First-principles data

CH₃N(CH₃)CH₂CHN(CH₃)CH₃_ad → CH₃N(CH₃)CH₂CH_ad + N(CH₃)₂_ad on NiSi(010) (Ni/Si-term., b < a < c) by rev-vdW-DF2 → length of the breaking N-C bond in the transition state 2.21 Å, rigid-slab imaginary frequency at the first-order saddle point, given as a positive number 299 cm-1, net adsorbate charge at the transition state from Bader analysis -1.23 e, ZPE difference between transition state and initial state -0.12 eV